We ran rev-vdW-DF2//r²SCAN+rVV10 on bis(diethylamino)silane adsorbed on a full inhibitor layer of aniline (bound by aniline → C6H6N* + ½ H2; 2.7 per nm²), less one molecule per cell, on W (110), bare (supercell area of 1.48 nm²) (remark: not checked against measurements) and found that its adsorption energy for molecular (undissociated) adsorption, negative if favourable is -2.07 eV.
When the reaction O-H* + Ru(tmm)(CO)3 → O-Ru(CO)3(tmm·H)* (Ru(tmm)(CO)3 = tricarbonyl(trimethylenemethane)ruthenium) at a full inhibitor layer of octylphosphonic acid (bound by OctPO3H2 + OH* → PC8H18O3* + H2O; 4.1 per nm²), less one molecule per cell, on amorphous SiO2 with 4.1 OH per nm² (1.45 nm² cell, gas at 10 Pa) is calculated with transition-state theory on rev-vdW-DF2//r²SCAN+rVV10 (remark: not checked against measurements; an unconfirmed saddle; one patch of a glass that a learned potential made; the product can fall back, so it assumes a further step that takes 1 s; the reference layer relaxed to a lower form; the slab has a lower form; with estimated vibrations), the log10 of the net rate per site in s⁻¹ at 150 °C, for this reaction in the absence of competing ones is -29.4, the log10 of the net rate per site in s⁻¹ at 250 °C, for this reaction in the absence of competing ones is -26.5 and the log10 of the net rate per site in s⁻¹ at 350 °C, for this reaction in the absence of competing ones is -24.6.
When tricarbonyl(trimethylenemethane)ruthenium adsorbed on bare amorphous HfO2 (1.19 nm² cell) is calculated with transition-state theory on ωB97M-V//r²SCAN+rVV10 (remark: not checked against measurements; one patch of a glass that a learned potential made; the adsorbed molecule has a nearly broken bond), the activation energy of non-dissociative desorption at 250 °C (Arrhenius) is 1.10 eV, the log10 k_des (k_des in s⁻¹) for desorption of the intact molecule at 150 °C is 5.4, the log10 k_des (k_des in s⁻¹) for desorption of the intact molecule at 250 °C is 8.0, the log10 k_des (k_des in s⁻¹) for desorption of the intact molecule at 350 °C is 9.7 and the log10 k_des (k_des in s⁻¹) for desorption of the intact molecule at 450 °C is 10.8.
When the reaction RuEt(CO)2* + H2 → RuH(CO)2* + C2H6 on TiN(111), with a full layer of O in the places of the next N, and H on one O in three, carrying the product of O-H* + RuCpEt(CO)2 → O-RuEt(CO)2* + CpH (0.93 nm² cell, gas at 10 Pa) is calculated with transition-state theory on rev-vdW-DF2//r²SCAN+rVV10 (remark: not checked against measurements; a higher saddle may lie on the way; the precursor's own reaction is doubtful), the log10 of the net rate per site in s⁻¹ at 150 °C, for this reaction in the absence of competing ones is -11.8, the log10 of the net rate per site in s⁻¹ at 250 °C, for this reaction in the absence of competing ones is -9.1, the log10 of the net rate per site in s⁻¹ at 350 °C, for this reaction in the absence of competing ones is -7.2 and the log10 of the net rate per site in s⁻¹ at 450 °C, for this reaction in the absence of competing ones is -5.8.